Calculated properties

formula, space group, functional, result
YZr₂Ti₂ intermetallic, No. 127, DFT-r2SCAN, electric field gradient Vzz at Ti 0.97 ×10²¹ V/m²; EFG asymmetry parameter η at the Ti site 0.64; absolute value of the nuclear quadrupole coupling constant of titanium 5.79 MHz; highest nuclear quadrupole resonance frequency of titanium 1.19 MHz
nickel phosphide (Ni₅P₂), No. 72, DFT-r2SCAN, electric field gradient Vzz at P -3.56 ×10²¹ V/m²; EFG asymmetry parameter η at the P site 0.23
Zr2FeCo3, R-3m, DFT-r2SCAN, electric field gradient Vzz at Co -3.70 ×10²¹ V/m²; EFG asymmetry parameter η at the Co site 0.20; absolute value of the nuclear quadrupole coupling constant of cobalt 37.6 MHz; highest nuclear quadrupole resonance frequency of cobalt 8.02 MHz
ordered Mg₁.₅Zn₃.₅Ga, No. 166, DFT-r2SCAN, electric field gradient Vzz at Ga -4.36 ×10²¹ V/m²; EFG asymmetry parameter η at the Ga site 0.00; absolute value of the nuclear quadrupole coupling constant of gallium 18.0 MHz; highest nuclear quadrupole resonance frequency of gallium 9.01 MHz
LaYIn2, P4/mmm, DFT-r2SCAN, electric field gradient Vzz at In 0.91 ×10²¹ V/m²; EFG asymmetry parameter η at the In site 0.47; absolute value of the nuclear quadrupole coupling constant of indium 17.0 MHz; highest nuclear quadrupole resonance frequency of indium 2.79 MHz
CNbS₂Ta, No. 156, r2SCAN+rVV10, electric field gradient Vzz at Ta -7.27 ×10²¹ V/m²; EFG asymmetry parameter η at the Ta site 0.00; absolute value of the nuclear quadrupole coupling constant of tantalum 557 MHz; highest nuclear quadrupole resonance frequency of tantalum 119 MHz; electric field gradient Vzz at Nb -3.18 ×10²¹ V/m²; EFG asymmetry parameter η at the Nb site 0.00
rubidium manganese uranium selenide (RbMnUSe₃), No. 63, r2SCAN+rVV10, electric field gradient Vzz at Rb 1.28 ×10²¹ V/m²; EFG asymmetry parameter η at the Rb site 0.61; absolute value of the nuclear quadrupole coupling constant of rubidium 4.15 MHz; highest nuclear quadrupole resonance frequency of rubidium 2.20 MHz; electric field gradient Vzz at Mn -4.24 ×10²¹ V/m²; EFG asymmetry parameter η at the Mn site 0.07
AsF₁₂Na₆, No. 2, DFT-r2SCAN, electric field gradient Vzz at As -1.24 ×10²¹ V/m²; EFG asymmetry parameter η at the As site 0.58; absolute value of the nuclear quadrupole coupling constant of arsenic 9.35 MHz; highest nuclear quadrupole resonance frequency of arsenic 4.93 MHz
ZrIr6Ga5, Cmmm, DFT-r2SCAN, electric field gradient Vzz at Zr -2.90 ×10²¹ V/m²; EFG asymmetry parameter η at the Zr site 0.56; absolute value of the nuclear quadrupole coupling constant of zirconium 12.4 MHz; highest nuclear quadrupole resonance frequency of zirconium 3.52 MHz
lanthanum nickel telluride (La₅Ni₂Te), No. 140, DFT-r2SCAN, electric field gradient Vzz at Te 1.94 ×10²¹ V/m²; EFG asymmetry parameter η at the Te site 0.00
potassium thallium calcium chloride (K₂TlCaCl₆), No. 14, r2SCAN+rVV10, electric field gradient Vzz at K -0.91 ×10²¹ V/m²; EFG asymmetry parameter η at the K site 0.58; absolute value of the nuclear quadrupole coupling constant of potassium 1.32 MHz; highest nuclear quadrupole resonance frequency of potassium 0.697 MHz; electric field gradient Vzz at Tl 2.59 ×10²¹ V/m²; EFG asymmetry parameter η at the Tl site 0.66
Cs₂F₅KORu, No. 107, DFT-r2SCAN, electric field gradient Vzz at O 4.56 ×10²¹ V/m²; EFG asymmetry parameter η at the O site 0.00; absolute value of the nuclear quadrupole coupling constant of oxygen 2.82 MHz; highest nuclear quadrupole resonance frequency of oxygen 0.846 MHz
scandium indium oxide (Sc₃InO), No. 221, DFT-r2SCAN, electric field gradient Vzz at Sc -2.02 ×10²¹ V/m²; EFG asymmetry parameter η at the Sc site 0.00; absolute value of the nuclear quadrupole coupling constant of scandium 10.7 MHz; highest nuclear quadrupole resonance frequency of scandium 2.30 MHz; electric field gradient Vzz at In 0.00 ×10²¹ V/m²; electric field gradient Vzz at O 0.00 ×10²¹ V/m²
C₂₁H₁₇AsO, No. 4, r2SCAN+rVV10, electric field gradient Vzz at As -24.9 ×10²¹ V/m²; EFG asymmetry parameter η at the As site 0.08; absolute value of the nuclear quadrupole coupling constant of arsenic 187 MHz; highest nuclear quadrupole resonance frequency of arsenic 93.7 MHz; electric field gradient Vzz at O 17.2 ×10²¹ V/m²; EFG asymmetry parameter η at the O site 0.68
ordered Cs₀.₅Rb₁.₅NpS₃, No. 12, r2SCAN+rVV10, electric field gradient Vzz at Cs -18.1 ×10²¹ V/m²; EFG asymmetry parameter η at the Cs site 0.65; absolute value of the nuclear quadrupole coupling constant of cesium 1.50 MHz; highest nuclear quadrupole resonance frequency of cesium 0.307 MHz
Tl2CuMnBr5, Cmc21, r2SCAN+U+rVV10, electric field gradient Vzz at Cu 4.46 ×10²¹ V/m²; EFG asymmetry parameter η at the Cu site 0.29; absolute value of the nuclear quadrupole coupling constant of copper 23.7 MHz; highest nuclear quadrupole resonance frequency of copper 12.0 MHz; electric field gradient Vzz at Mn -1.69 ×10²¹ V/m²; EFG asymmetry parameter η at the Mn site 0.89